DFT results

According to HSE06, Cs4ZnGa2SnTe8 (P2) has a computed least direct gap of 2.09 eV and a computed band gap with spin-orbit coupling of 1.83 eV.
At the r2SCAN level, Ti6Nb2CN7 (R-3m) (spin-orbit: if heavy) shows a logarithmic mean energy of the phonons that couple in r2SCAN, with any correction for spin-orbit coupling of 27.2 meV, a London penetration depth without defects in r2SCAN, with any correction for spin-orbit coupling of 45 nm, a coherence length without defects in r2SCAN, with any correction for spin-orbit coupling of 22 nm, a spread of the superconducting gap over the Fermi surface in r2SCAN, with any correction for spin-orbit coupling of 37 % and a product of λ and the phonons' mean square energy in r2SCAN, with any correction for spin-orbit coupling of 1277 meV².
At the r2SCAN level, CsVS2 (I-42d) shows a magnetic moment of 0.50 μB/atom.
Experiment gives AlB2 (P6/mmm) a Young's modulus of 412 GPa. At the r2SCAN level, AlB2 (P6/mmm) shows a shear modulus of 126 GPa and a Young's modulus of 311 GPa.
According to r2SCAN, La3Ni2B2N3 (I4/mmm) has a shear modulus of 72 GPa and a Young's modulus of 187 GPa.
According to HSE06, K3Fe2Sc(SeO3)6 (P-31m) has a strongest infrared line in HSE06 of 704 cm⁻¹, a strength of the strongest infrared line in HSE06 of 8750 km/mol per formula unit, a strength per volume of all the infrared lines in HSE06 of 36.81 km/mol per Å³, a share of the strongest infrared line in the strength of all, in HSE06 of 43 % and a highest vibration at Γ, without the longitudinal shift, in HSE06 of 861 cm⁻¹.
At the r²SCAN+U level, VF2 (P42/mnm) shows a largest atomic moment of 2.28 μB, a magnetisation of 0.00 T and a lead of parallel spins over the best other order of -4 meV per magnetic atom.
According to the Boltzmann equation for a metal (r²SCAN, scaled by Ziman's formula, with PBEsol's spin-orbit correction), HfNbC2 (R-3m) (spin-orbit: if heavy) has a phonon-limited resistivity at 77 K by Ziman's formula in r2SCAN, with any correction for spin-orbit coupling of 2.20 μΩ cm.